According to DFT (PBEsol), Mg2O3Zn [C2/m] (-3% biaxial strain in the (001) plane, other dimensions held) has a m_e* of 0.32 m_e. According to DFT (PBEsol), chalcopyrite AgInS2 [I-42d] (-3% biaxial strain in the (110) plane) (remark: doubtful: the gap is so narrow that the bands may be inverted) has a m_e* of 0.07 m_e. At the PBE+D3(BJ) level, RbIF2 [R-3m] shows a m_e* of 1.66 m_e. According to DFT (PBE), Bi3Li2NaS6 [C2/m] (-1.5% biaxial strain in the (010) plane) has a m_e* of 0.26 m_e.